Computed values

Within HSE06, Sc2FeCuCo4C2 (I4/mmm) is found to have a bulk elastic modulus of 222 GPa. RuGaGe (F-43m) was studied in HSE06, where its bulk elastic modulus equals 146 GPa. Within PBEsol, YRu6P4 (P-6m2) is found to have a bulk elastic modulus of 258 GPa. Within HSE06, TaNi2Si2 (I4/mmm) is found to have a bulk elastic modulus of 220 GPa.